Simulation summary

A Ga atom (bonded to 4 O; 2.90 Å from the defect) at interstitial H (charge -1; as a hydroxyl; nearest metals Ga at 2.4 Å, In at 2.6 Å, Ga at 2.7 Å, Ga at 2.9 Å and Zn at 3.1 Å) in a-InGaZnO₄ (cooling rate 3 K/ps) was studied in LAK on r2SCAN geometries (remark: such values missed their lab check; a learned potential made the glass; metals trap two of the electrons, and in HSE06 such forms are almost never as stable as charge +1), where its quadrupole coupling C_Q of ⁷¹Ga equals -16.9 MHz.